DFT results

monoclinic Ba2SiTe4 (P2_1, no. 4) by Boltzmann equation in r2SCAN -> mean fractional phonon linewidth at T = 300 K from r²SCAN Boltzmann transport calculations 8.00 %
PtAlO4 (Cmmm), temperature: 300 by Boltzmann equation in r2SCAN -> mean fractional phonon linewidth at T = 300 K from r²SCAN Boltzmann transport calculations 0.54 %, relative coherence contribution to the lattice thermal conductivity at 300 K (BTE, r2SCAN) 0.21 %
hexagonal Ba3SrNb2O9 (P6_3/m, no. 176) by Boltzmann equation in r2SCAN -> mean fractional phonon linewidth at T = 300 K from r²SCAN Boltzmann transport calculations 9.62 %
orthorhombic GaCl2 (gallium dichloride) (Pnna, no. 52) by Boltzmann equation in r2SCAN+rVV10 -> mean fractional phonon linewidth at T = 300 K from r²SCAN Boltzmann transport calculations 15.29 %
orthorhombic Lu3SbO7 (Cmcm, no. 63) by Boltzmann equation in r2SCAN -> mean fractional phonon linewidth at T = 300 K from r²SCAN Boltzmann transport calculations 17.16 %
MgHg3Se4 (P-43m) by Boltzmann equation in r2SCAN -> mean fractional phonon linewidth at T = 300 K from r²SCAN Boltzmann transport calculations 10.20 %
Hg4BeSe5 (I-4) by Boltzmann equation in r2SCAN+rVV10 -> mean fractional phonon linewidth at T = 300 K from r²SCAN Boltzmann transport calculations 11.97 %
orthorhombic KV3O7 (Pmmn, no. 59), temperature: 300 by Boltzmann equation in r2SCAN -> mean fractional phonon linewidth at T = 300 K from r²SCAN Boltzmann transport calculations 4.70 %, relative coherence contribution to the lattice thermal conductivity at 300 K (BTE, r2SCAN) 27.00 %
orthorhombic Zn2NBr (Pna2_1, no. 33) by Boltzmann equation in r2SCAN -> mean fractional phonon linewidth at T = 300 K from r²SCAN Boltzmann transport calculations 9.90 %
orthorhombic AgSbTe (Pnma, no. 62), temperature: 300 by Boltzmann equation in r2SCAN -> mean fractional phonon linewidth at T = 300 K from r²SCAN Boltzmann transport calculations 4.53 %, relative coherence contribution to the lattice thermal conductivity at 300 K (BTE, r2SCAN) 5.33 %
orthorhombic Mg2ZnO3 (Immm, no. 71), temperature: 300 by Boltzmann equation in r2SCAN -> mean fractional phonon linewidth at T = 300 K from r²SCAN Boltzmann transport calculations 1.89 %, relative coherence contribution to the lattice thermal conductivity at 300 K (BTE, r2SCAN) 3.14 %
B1 lithium chloride by Boltzmann equation in r2SCAN -> mean fractional phonon linewidth at T = 300 K from r²SCAN Boltzmann transport calculations 20.39 %
tetragonal Cu2BeGeTe4 (I-42m, no. 121), temperature: 300 by Boltzmann equation in r2SCAN+rVV10 -> mean fractional phonon linewidth at T = 300 K from r²SCAN Boltzmann transport calculations 0.91 %, relative coherence contribution to the lattice thermal conductivity at 300 K (BTE, r2SCAN) 0.52 %
rock-salt lead selenide by Boltzmann equation in r2SCAN -> mean fractional phonon linewidth at T = 300 K from r²SCAN Boltzmann transport calculations 13.98 %
tetragonal DyCuOSe (P4/nmm, no. 129) by Boltzmann equation in r2SCAN -> mean fractional phonon linewidth at T = 300 K from r²SCAN Boltzmann transport calculations 12.38 %
trigonal AgScSe2 (P-3m1, no. 164) by Boltzmann equation in r2SCAN -> mean fractional phonon linewidth at T = 300 K from r²SCAN Boltzmann transport calculations 8.70 %
cubic Na6CdCl8 (Fm-3m, no. 225) by Boltzmann equation in r2SCAN -> mean fractional phonon linewidth at T = 300 K from r²SCAN Boltzmann transport calculations 4.61 %
Hf3PtN (Pnma), temperature: 300 by Boltzmann equation in r2SCAN -> mean fractional phonon linewidth at T = 300 K from r²SCAN Boltzmann transport calculations 0.86 %, relative coherence contribution to the lattice thermal conductivity at 300 K (BTE, r2SCAN) 3.96 %
rhombohedral LiSnI3 (R-3, no. 148), temperature: 300 by Boltzmann equation in r2SCAN -> mean fractional phonon linewidth at T = 300 K from r²SCAN Boltzmann transport calculations 38.47 %
orthorhombic KCu2NbSe4 (Ama2, no. 40) by Boltzmann equation in r2SCAN -> mean fractional phonon linewidth at T = 300 K from r²SCAN Boltzmann transport calculations 13.06 %
tetragonal Li3MoO4 (I-42m, no. 121), temperature: 300 by Boltzmann equation in r2SCAN -> mean fractional phonon linewidth at T = 300 K from r²SCAN Boltzmann transport calculations 8.08 %
triclinic Ag2HgSnTeS3 (P1, no. 1), temperature: 300 by Boltzmann equation in r2SCAN -> mean fractional phonon linewidth at T = 300 K from r²SCAN Boltzmann transport calculations 8.93 %
tetragonal Y4Ga2O (I4/mmm, no. 139), temperature: 300 by Boltzmann equation in r2SCAN -> mean fractional phonon linewidth at T = 300 K from r²SCAN Boltzmann transport calculations 22.66 %
tetragonal LaAgOS (lanthanum silver oxysulfide) (P4/nmm, no. 129) by Boltzmann equation in r2SCAN -> mean fractional phonon linewidth at T = 300 K from r²SCAN Boltzmann transport calculations 13.52 %
Ca3Ga2N4 (I41/acd), temperature: 300, grain: 20 by Boltzmann equation in r2SCAN -> mean fractional phonon linewidth at T = 300 K from r²SCAN Boltzmann transport calculations 19.29 %
tetragonal AgHg2BS4 (I-4, no. 82), temperature: 300 by Boltzmann equation in r2SCAN -> mean fractional phonon linewidth at T = 300 K from r²SCAN Boltzmann transport calculations 9.76 %
rhombohedral Ag3SnTe3 (R-3, no. 148) by Boltzmann equation in r2SCAN+rVV10 -> mean fractional phonon linewidth at T = 300 K from r²SCAN Boltzmann transport calculations 11.53 %
monoclinic Ti9SnO20 (C2/m, no. 12) by Boltzmann equation in r2SCAN -> mean fractional phonon linewidth at T = 300 K from r²SCAN Boltzmann transport calculations 16.43 %
monoclinic Pb2Te3 (C2/c, no. 15) by Boltzmann equation in r2SCAN+rVV10 -> mean fractional phonon linewidth at T = 300 K from r²SCAN Boltzmann transport calculations 11.04 %
ZnP4 (P41212) by Boltzmann equation in r2SCAN+rVV10 -> mean fractional phonon linewidth at T = 300 K from r²SCAN Boltzmann transport calculations 14.20 %
TiMoN2 (P63/mmc), temperature: 300, grain: 20 by Boltzmann equation in r2SCAN -> mean fractional phonon linewidth at T = 300 K from r²SCAN Boltzmann transport calculations 2.92 %, relative coherence contribution to the lattice thermal conductivity at 300 K (BTE, r2SCAN) 4.46 %
MnIrO4 (Cmmm), temperature: 300 by Boltzmann equation in r2SCAN -> mean fractional phonon linewidth at T = 300 K from r²SCAN Boltzmann transport calculations 0.92 %, relative coherence contribution to the lattice thermal conductivity at 300 K (BTE, r2SCAN) 0.42 %